| Compound | Symmetry | Case | Theory | Remark | Result |
|---|---|---|---|---|---|
| zinc-blende GaAs | F-43m | Hf on Ga's site | hybrid DFT (HSE06) | spin-orbit coupling matters here, and is left out; less sure for a partly filled d or f shell; this method missed its lab check | transition level above valence band (+1/0) 1.30 eV; transition level below conduction band (+1/0) 0.06 eV |
| rutile titanium dioxide | - | interstitial Mn atom | DD-RSH-CAM | a lower state may be missing; less sure for a partly filled d or f shell; this method missed its lab check | transition level above valence band (+4/+3) 1.77 eV; transition level below conduction band (+4/+3) 2.32 eV; transition level above valence band (+3/+2) 3.09 eV; transition level below conduction band (+3/+2) 0.99 eV; transition level above valence band (+2/+1) 3.56 eV; transition level below conduction band (+2/+1) 0.53 eV |